Calculated properties

Formula  Space group  System  Theory  Remark  Result
diamond cubic Si  Fd-3m  N_{i}, total spin moment of 1 μB in the 0 charge state and 0 μB in the -1 charge state, with a metastable structure in the -1 charge state  DD-r2SCAN  such values missed their lab check  PL FWHM (0 K, hole capture, initial charge -1) 0.15 eV
4H-SiC  P63mc  V_{Si}–V_{C}, on a hexagonal Si lattice site and a quasi-cubic C lattice site, total spin moment 1 μB in the +1 charge state and 2 μB in the 0 charge state  DD-r2SCAN  the spin is unsure; may be a broken-symmetry spin state; such values missed their lab check  PL FWHM (0 K, electron capture, initial charge +1) 0.34 eV; PL FWHM (0 K, hole capture, initial charge 0) 0.34 eV
bixbyite In2O3  Ia-3  Mo on In's site, on the In site with 6 O neighbours at a mean 2.19 Å, net spin 0 μB at charge +3 and 1 μB at charge +2  HISS  the host also self-traps holes; such values missed their lab check  PL FWHM (0 K, hole capture, initial charge +2) 0.50 eV
quartz (SiO2)  P3221  Os_{Si}, spin magnetic moments of 1 and 0 μB in charge states +1 and 0, respectively  DD-r2SCAN  the spin is unsure; such values missed their lab check  PL FWHM (0 K, electron capture, initial charge +1) 0.57 eV; PL FWHM (0 K, hole capture, initial charge 0) 0.59 eV
monoclinic HfO2  P21/c  H_{i}–Zr_{Hf}, spin magnetic moments of 0 and 1 μB in charge states +1 and 0, respectively  HSE06  one charge is never the lowest (negative U); the host also self-traps holes; such values missed their lab check  PL FWHM (0 K, hole capture, initial charge 0) 0.54 eV
wurtzite GaN  P63mc  Mn on Ga's site, net spin 2 μB at charge +2 and 3 μB at charge +1  DD-r2SCAN  such values missed their lab check  PL FWHM (0 K, electron capture, initial charge +2) 0.53 eV
alpha-Al2O3  R-3c  Ru_{Al}, spin magnetic moments of 2 and 1 μB in charge states +1 and 0, respectively  HSE06  such values missed their lab check  PL FWHM (0 K, electron capture, initial charge +1) 0.72 eV; PL FWHM (0 K, hole capture, initial charge 0) 0.69 eV
hexagonal La2O3  -  Mn_{La}, spin magnetic moments of 1 and 2 μB in charge states +3 and +2, respectively  DD-r2SCAN  the spin is unsure; may be a broken-symmetry spin state; such values missed their lab check  PL FWHM (0 K, electron capture, initial charge +3) 0.47 eV